First-principles data

amorphous InGaZnO4 of low density (5.53 g/cm³), Zn atom (bonded to 4 O; 3.57 Å from the defect) at an O vacancy holding one H (charge +1; as H on metal; the missing O was bonded to 1 In and 2 Zn; nearest metals Zn at 1.5 Å, Zn at 1.6 Å, In at 2.5 Å, Ga at 2.9 Å and Zn at 3.4 Å)
functional: HSE06 on r2SCAN geometries
remark: such values missed their lab check; a learned potential made the glass
quadrupole coupling C_Q of ⁶⁷Zn: 25.9 MHz